Calculated properties

## Cs₂Mg₂Br₃I₃ in P-6m2, no. 187
RPBE results
formation energy per atom: -1.50 eV atom⁻¹

## SnSiO4 in P21, neutral O interstitial, 24-atom cell, from the pure elements
SevenNet-0 (machine-learned potential) results
defect formation enthalpy ΔH_f: 1.47 eV

## SrPdCdGa₂ in P4/nmm, no. 129
PET-OMat-S (machine-learned potential) results
remark: without LO-TO splitting
highest optical phonon frequency at Γ: 189 cm-1

## RuIrSi₂, (110)-oriented slab, approximately 15 Å thick, with Pd on the outermost Ru sites
r²SCAN results
N(E) within ~0.2 eV of E_F: 0.212 states/eV per atom